Computed values

PET-OMat-S (machine-learned potential) run on Sc4CPb2 (I4/mmm) finished: shear modulus (Hill average) = 42.39 GPa, Young's modulus (Hill average) = 106.7 GPa, elastic constant C11 = 166.9 GPa, elastic constant C12 = 35.06 GPa, elastic constant C13 = 26.09 GPa, elastic constant C33 = 156.5 GPa
HSE run on CGe8Si3 (P3m1) (remark: doubtful: it includes the strain energy of another functional's geometry) finished: formation energy = 0.28 eV per atom